DFT results

compound & system & functional & remark & result \\
\hline
bond scission of adsorbed SiCl$_{2}$ that gives SiCl* and Cl* on molybdenum (111) & - & optB88-vdW//rev-vdW-DF2 & the same calculation in rev-vdW-DF2 missed its lab check; further bonds break past the saddle & activation barrier from the adsorbed reactant 0.07 eV; energy of the transition state relative to the gas-phase reactant -3.34 eV \\
SiH$_{2}$Br$_{2}$(ads) → SiHBr$_{2}$(ads) + H(ads) on Si-terminated TaSi$_{2}$(10$\bar{1}$2) & - & RPBE//rev-vdW-DF2 & it probably has a faster way to split & activation barrier from the adsorbed reactant 0.04 eV; energy of the transition state relative to the gas-phase reactant 0.02 eV \\
breakup of surface-bound CH$_{3}$NCH$_{2}$ into surface-bound CH$_{3}$NCH and H fragments on (021)-oriented, Si-terminated C49 TiSi$_{2}$ (crystal axes chosen so that a < c < b) & - & r2SCAN+rVV10//rev-vdW-DF2 & the same calculation in rev-vdW-DF2 missed its lab check & activation barrier from the adsorbed reactant 0.67 eV; energy of the transition state relative to the gas-phase reactant -1.21 eV \\
the reaction SiH* → H* + Si* on Ru(0001) precovered with 11.8 O per nm² & 1.02 nm² cell & optB88-vdW//rev-vdW-DF2 & the same calculation in rev-vdW-DF2 missed its lab check on clean surfaces' barriers; the barrier may be too high, as the path starts above the reactants' lowest state & activation barrier from the adsorbed reactant 0.64 eV; reverse activation barrier from the separately adsorbed products 0.21 eV; energy of the transition state less that on the clean surface, both relative to the gas 1.49 eV \\
SiHI$_{3}$(ads) → SiHI$_{2}$(ads) + I(ads) on Si-terminated NiSi$_{2}$(111) & - & rev-vdW-DF2 & this method missed its lab check; the saddle is mainly another motion than the bond's breaking & activation barrier from the adsorbed reactant 0.27 eV; energy of the transition state relative to the gas-phase reactant -0.42 eV \\
the reaction Ir(EtCp)(cod)* → Ir(EtCp)* + cod* on Ir(211) & cod: 1,5-cyclooctadiene & r2SCAN+rVV10//rev-vdW-DF2 & the same calculation in rev-vdW-DF2 missed its lab check; the barrier may be far too high, as the path may not begin at the reactant's lowest pose; the saddle is mainly another motion than the bond's breaking & activation barrier from the adsorbed reactant 4.14 eV; energy of the transition state relative to the gas-phase reactant -1.00 eV \\
SiF$_{3}$N(CH$_{3}$)$_{2}$(ads) → SiF$_{2}$N(CH$_{3}$)$_{2}$(ads) + F(ads) on Si-terminated CoSi$_{2}$(111) & - & rev-vdW-DF2 & this method missed its lab check; the saddle is mainly another motion than the bond's breaking & activation barrier from the adsorbed reactant 0.48 eV; energy of the transition state relative to the gas-phase reactant -0.05 eV \\
cyclo[CH$_{2}$CH$_{2}$CH$_{2}$CH$_{2}$CH$_{2}$CH]* + * → cyclo[CH$_{2}$CH$_{2}$CH$_{2}$CH$_{2}$CHCH]* + H* over Cu(111) & - & r2SCAN+rVV10//rev-vdW-DF2 & the same calculation in rev-vdW-DF2 missed its lab check & activation barrier from the adsorbed reactant 0.77 eV \\
HCO(ads) → CH(ads) + O(ads) on Al-terminated Al$_{3}$Ta(110) & - & rev-vdW-DF2 & this method missed its lab check & activation barrier from the adsorbed reactant 0.08 eV \\
dissociation of adsorbed SiH$_{3}$CH$_{3}$ into SiH$_{2}$CH$_{3}$* and H* on Si-terminated t-WSi$_{2}$(112) (tetragonal) & - & RPBE//rev-vdW-DF2 & the reactant is unbound in this method, so this means little & activation barrier from the adsorbed reactant 0.47 eV \\
surface dissociation step SiCl$_{3}$CH$_{2}$CHCH$_{2}$* + * → SiCl$_{2}$CH$_{2}$CHCH$_{2}$* + Cl* on Ni/Si-terminated NiSi(111) & - & rev-vdW-DF2 & this method missed its lab check & activation barrier from the adsorbed reactant 0.75 eV; energy of the transition state relative to the gas-phase reactant -1.04 eV \\
reaction AlH(CH3)2* → Al(CH3)2* + H* on Al-terminated θ-CuAl2(001) precovered with 2.2 acac per nm² & 1.83 nm² cell, acac: acetylacetonate & r2SCAN+rVV10//rev-vdW-DF2 & the same calculation in rev-vdW-DF2 missed its lab check on clean surfaces' barriers; the surface itself rearranges; the layer rearranges into a lower form than its reference; the layer has a lower arrangement that the search missed; counts from the reactant's rearranged layer & activation barrier from the adsorbed reactant 0.45 eV \\
the reaction SiIN(CH3)2* → SiN(CH3)2* + I* on Si-terminated hexagonal MoSi2(10-11) & - & r2SCAN+rVV10//rev-vdW-DF2 & the same calculation in rev-vdW-DF2 missed its lab check; the saddle has no imaginary mode on a rigid slab & activation barrier from the adsorbed reactant 0.51 eV \\
elementary step H$_{2}$O* → OH* + H* on the Si-terminated (011) surface of MnP-type RhSi (axes b < a < c) & - & optB88-vdW//rev-vdW-DF2 & the same calculation in rev-vdW-DF2 missed its lab check & activation barrier from the adsorbed reactant 0.32 eV; energy of the transition state relative to the gas-phase reactant -0.31 eV \\
reaction cyclo[CCCHCHCH]* → CCHCHCHC* on Sc/Si-terminated ScSi(010) (axes c < a < b) & - & optB88-vdW//rev-vdW-DF2 & the same calculation in rev-vdW-DF2 missed its lab check & activation barrier from the adsorbed reactant 0.96 eV \\
the reaction SiIOCH(CH2N(CH3)2)(CH3)* → SiOCH(CH2N(CH3)2)(CH3)* + I* on Ni-terminated δ-Ni2Si(100) (axes b < a < c) & - & optB88-vdW//rev-vdW-DF2 & the same calculation in rev-vdW-DF2 missed its lab check; the saddle is mainly another motion than the bond's breaking & activation barrier from the adsorbed reactant 0.15 eV \\
reaction AlH(CH3CH(CH3)O)* → Al(CH3CH(CH3)O)* + H* on Al-terminated Al3Ti(110) & - & RPBE//rev-vdW-DF2 & - & activation barrier from the adsorbed reactant 0.68 eV \\
the reaction CH2OH* → HCHO* + H* on Al-terminated RuAl(100) & - & r2SCAN+rVV10//rev-vdW-DF2 & the same calculation in rev-vdW-DF2 missed its lab check & activation barrier from the adsorbed reactant 0.59 eV \\
bond scission of adsorbed CH$_{3}$Cl that gives CH$_{3}$* and Cl* on rhodium (111) & - & r2SCAN+rVV10//rev-vdW-DF2 & the same calculation in rev-vdW-DF2 missed its lab check; the slab's lower magnetic state isn't used & activation barrier from the adsorbed reactant 0.84 eV; energy of the transition state relative to the gas-phase reactant 0.08 eV \\
dissociation of MoO(NH$_{2}$)Cl$_{3}$* into MoOCl$_{3}$* and NH$_{2}$* on Mo/N-terminated β-Mo$_{2}$N(001) & - & r2SCAN+rVV10//rev-vdW-DF2 & the same calculation in rev-vdW-DF2 missed its lab check & activation barrier from the adsorbed reactant 0.91 eV \\
the reaction CH3CH2OH* → CH2CH2OH* + H* on Co(0001) & - & optB88-vdW//rev-vdW-DF2 & the same calculation in rev-vdW-DF2 missed its lab check & activation barrier from the adsorbed reactant 0.93 eV; energy of the transition state relative to the gas-phase reactant 0.23 eV \\
surface reaction BN(ads) → B(ads) + N(ads) on Al/Sc-terminated Al$_{3}$Sc(111) & - & rev-vdW-DF2 & this method missed its lab check; the surface itself rearranges & activation barrier from the adsorbed reactant 1.21 eV \\
bond scission of adsorbed CH$_{3}$CCH that gives CH$_{2}$CCH* and H* on tungsten (110) & - & optB88-vdW//rev-vdW-DF2 & the same calculation in rev-vdW-DF2 missed its lab check & activation barrier from the adsorbed reactant 0.76 eV; energy of the transition state relative to the gas-phase reactant -3.47 eV \\